Computed values

According to PBEsol on HSE06 geometries, an oxygen divacancy (VO–VO) in B1 MgO (charge +1, spin 1/2, about D2h symmetry, nucleus: Mg with 5 O at 2.03 to 2.10 Å, with the most spin, mean of 4 alike) (remark: the isotropic part lacks core polarization) has an A_iso(²⁵Mg) of -10.2 MHz and a ²⁵Mg axial hyperfine parameter b (A∥ = a + 2b) of -1.06 MHz.